Simulation summary

1. ZrTa2C3 in P21/m, +1% uniaxial strain along [001], other dimensions held: SevenNet-0 (machine-learned potential) E$_{strained}$ − E$_{unstrained}$ 1.508 meV atom⁻¹, applied uniaxial stress (σ > 0 for tension) 4.067 GPa